Computed values

ZrN (Fm-3m, #225), unsupported (110) film with a thickness of 1.13 nm, made, 7 atomic layers / r2SCAN meta-GGA (remark: not checked against measurements; magnetic here, unlike the bulk, perhaps spuriously) / excess energy with respect to bulk at 0 K: 0.362 eV atom⁻¹ / excess energy per unit nominal surface area at 0 K: 2.74 J/m^2
clean β-Ga2O3(010) surface, surface Ga atom (bonded to 3 O, and to C of the adsorbate; 0.2 Å below the adsorbate-free surface's top heavy atom) beside reacted hexafluorobutadiene (split into F (on Ga) and C4F5 (on Ga and O)), coverage 0.73 per nm² / r2SCAN+rVV10 (remark: the surface is metastable, as it has a lower form; other products may be lower) / smallest bonded Ga–O distance: 1.79 Å / d_max(Ga–O): 1.97 Å / length of the Ga-C bond to the adsorbed species: 2.05 Å
2H-stacked MoSe2 (P63/mmc) in which oxygen substitutes for 2.08% of the selenium atoms (impurity density 6.7×10²⁰ cm⁻³), bulk layered crystal, periodic array of neutral dopants, at the undoped r2SCAN+rVV10 lattice, site symmetry 3m / r2SCAN+rVV10 (remark: not checked against measurements) / average distance from O to its nearest neighbors: 2.066 Å / deviation of the oxygen position from the ideal site: 0.68 Å / average distance from the original host atom to its nearest neighbors before substitution: 2.530 Å
aqueous reaction Y(OH)2(H2O)-OSi(OH)3 + HF (Y–O cleavage, Y silicate cluster model), 3 further explicit waters, etchant at 1 mol/L, a path on which the metal first binds the new group / LC-ωPBE-D3(BJ)/SMD//B3LYP-D4 (remark: this method missed its lab check; the metal has fewer neighbors than in many solids, so may react far more easily than its film; the metal may hold too few waters; ωB97M-V's barriers on metals are below measured ones; forms with a further bridge, which can be much lower, were left out) / Gibbs free energy barrier at 25 °C (largest rise from the reactants or any preceding minimum): 32.4 kJ mol⁻¹ / log10 of the reaction rate per bond in 1/s from the Eyring equation at 25 °C with 1 M etchant: 7.1
amorphous In-Zn oxide (In:Zn = 1:2), H atom (of a hydroxyl; nearest O at 1.016 and 1.61 Å; its O has Zn at 1.88 Å (which has 4 O), In at 2.13 Å (5 O)) at interstitial H (charge +1; as a hydroxyl; nearest metals Zn at 2.3 Å, In at 2.7 Å, Zn at 2.8 Å, In at 2.9 Å and Zn at 3.0 Å) / r2SCAN meta-GGA (remark: such values missed their lab check, which had only other elements; a learned potential made the glass; includes a lasting rearrangement of the glass) / ²H quadrupole coupling constant C_Q: 0.158 MHz / EFG asymmetry parameter η: 0.08
Ru(0001) (clean surface), Ru atom (in C14H18Ru; bonded to H and 6 C, and to 3 Ru of the surface) of reacted Ru(EtCp)2 (rearranged), coverage 0.99 per nm² / r2SCAN ΔSCF on r2SCAN+rVV10 geometries (remark: its lab check passed, but had no case like this; other products may be lower; less sure for a transition metal in a compound) / E_B(Ru 3d5/2) (E_F = 0, calibrated to one experimental line): 280.04 eV / ΔBE(Ru 3d5/2) vs. the substrate peak: 0.04 eV / ΔBE_initial(Ru 3d5/2) vs. substrate peak: -0.29 eV / final-state relaxation term in BE(Ru 3d5/2) − BE(substrate Ru 3d5/2): 0.33 eV
wurtzite-structured Al0.86B0.14N(0001) thin film with titanium (0001) top and bottom electrodes shorted together, 8 cation planes thick, ordered alloy with zigzag chains of the rarer cation, hcp Ti strained to fit the film, single domain / LDA on r2SCAN+rVV10 geometries (remark: not checked against measurements; an electrode reconstructed; an interface reacted) / out-of-plane E-field in the film (negative if depolarizing): 0.1 MV/cm
monoclinic ZrO2 (P21/c), Au on Zr's site, charge 0, spin 1/2, about C1 symmetry, nucleus: O with 2 Zr at 2.08 to 2.12 Å and 1 O at 2.38 Å, with the most spin / PBEsol on HSE06 geometries (remark: this charge is never the stable one) / Fermi contact hyperfine coupling a_iso of ¹⁷O: -24.6 MHz / uniaxial hyperfine constant b of the oxygen-17 nucleus (A∥ = a + 2b): -94.1 MHz / C_Q(¹⁷O): -9.97 MHz / net spin within the atom's Voronoi cell: 0.632 electrons
aqueous conversion of [Sr(NH2OH)(OH)(H2O)6]⁺ (dodecahedral, singlet, ligand bound by 1 amine N, protonated at O on N) to [Sr(NH2O)(H2O)7]⁺ (dodecahedral, singlet, ligand bound by 1 O on N), balanced by liquid water; ligand, in any protonation state: hydroxylamine / ωB97M-V/SMD//B3LYP-D4 with no outer waters (remark: not checked against measurements) / standard Gibbs energy change (ΔG°, 25 °C): 14.6 kJ mol⁻¹
bare Re(0001), ordered monolayer of the thiol C6H6S (R-SH → RS* + ½ H2, R = phenyl), 4.36 molecules per nm², 2 per cell / r2SCAN+rVV10 on rev-vdW-DF2 geometries (remark: not checked against measurements) / grafting energy per molecule from the vapour onto the ungrafted surface (favourable when negative): -2.42 eV / WF of the uncoated surface: 5.17 eV
otherwise clean GaN(11-20), reaction H2(g) + C2H5* → H* + C2H6(g) (exchange with a surface group; the molecule's H atom bonds to the surface group's C atom, and the rest of the molecule stays on the surface) at a surface Ga atom, a neighbouring N bears H, 1.14 nm² cell / r2SCAN+rVV10 / zero-point correction to E_a from the adsorbed state: -0.03 eV
amorphous indium-gallium oxide (2:1 In:Ga), O atom (bonded to 2 In and 1 Ga; 3.50 Å from the defect) at an O vacancy holding two H (charge 0; as two H on metals; the missing O was bonded to 4 In; nearest metals In at 2.2 Å, In at 2.2 Å, In at 2.3 Å, In at 2.4 Å and Ga at 3.7 Å) / r2SCAN meta-GGA (remark: such values missed their lab check; a learned potential made the glass) / ¹⁷O NMR quadrupolar coupling parameter C_Q: 5.61 MHz / EFG asymmetry parameter η: 0.43